C8H14CaCl2N6O4 [P-1, #2] by r²SCAN+rVV10 -> C 2p electron count per atom (filled states) 2.4, barycentre of the filled part of the C 2p band referenced to the valence band edge Ev -5.54 eV, O 2p electron count per atom (filled states) 4.9, barycentre of the filled part of the O 2p band referenced to the valence band edge Ev -3.67 eV, N 2p electron count per atom (filled states) 3.9, barycentre of the filled part of the N 2p band referenced to the valence band edge Ev -5.01 eV
Pt6AgSn [P4/mmm, #123] by r²SCAN -> Sn 5p electron count per atom (filled states) 2.5, band center ε_5p − EF of occupied Sn states -5.30 eV
Ni5Ga2Sb [I4/mmm, #139] by r²SCAN -> Ni 3d electron count per atom (filled states) 8.9, band center ε_3d − EF of occupied Ni states -2.05 eV, Ga 4s electron count per atom (filled states) 1.1, band center ε_4s − EF of occupied Ga states -7.95 eV, Ga 4p electron count per atom (filled states) 2.5, band center ε_4p − EF of occupied Ga states -4.81 eV
Ta2CoAs [P2_1/m, #11] by r²SCAN -> As 4p electron count per atom (filled states) 3.7, band center ε_4p − EF of occupied As states -5.36 eV